DFT results

[PBEsol ΔSCF on r²SCAN+rVV10 geometries] α-cristobalite SiO₂(101) surface with 4.9 single silanol groups per nm², surface O atom (bonded to H and Si, and to Hf of the adsorbate; level with the adsorbate-free surface's top heavy atom) beside the adsorbed product of the step Hf-O-H* + Hf(NMe2)4 → Hf-O-Hf(NMe2)3* + HNMe2 (earlier: HfCl4 binds at O-H and loses Cl as HCl, then H2O replaces the grafted group's Cl with OH, releasing HCl (three times)), coverage 0.61 × 10¹⁴ cm⁻² (remark: its lab check passed, but had no case like this; the product may have lower forms): oxygen 1s ionisation energy referred to the adsorbate-free surface's vacuum level after calibration against a single measured line = 539.33 eV, ΔBE(O 1s) vs. the substrate peak = 1.39 eV